GGA-PBEsol run on cotunnite-type barium fluoride (remark: doubtful) finished: reciprocal of the direction-averaged inverse hole effective mass = 2.146 m0
PET-OMAD-S (machine-learned potential) run on ordered Hf1.5Zr1.5Al3C5 (P3m1, trigonal) finished: incompressibility = 196 GPa
r²SCAN run on In6Se5S, sheet, +2% uniaxial strain along a shortest lattice vector finished: lattice parameter a = 4.092 Å, b = 20.70 Å, average nearest-neighbor distance = 2.621 Å, thickness between the outermost atoms = 5.343 Å, shortest In–neighbor distance in the first coordination shell = 2.536 Å, longest center-to-vertex distance in the In coordination polyhedron = 2.800 Å
PBE+D3(BJ) run on NbWS3Se (P3m1) finished: density of states at the Fermi level = 0.450 states/eV per atom
LAK run on Sb3B4N7 (Cm), at 2 GPa finished: calculated minimum direct energy gap = 0.573 eV
r2SCAN+D3(BJ) run on AsBi2ClLu2 (P3m1, trigonal), under an applied pressure of 3 GPa finished: volumetric change = -6.960 %
PBE+D3 run on CsSrI3 (cesium strontium iodide) (Pm-3m, cubic) (remark: doubtful) finished: reciprocal of the direction-averaged inverse hole effective mass = 1.213 m0
Stillinger-Weber (force field) run on Zn2SSe (P-4m2), +2.4% biaxial strain in the (110) plane (remark: without LO-TO splitting) finished: ω_max(Γ) = 433 cm-1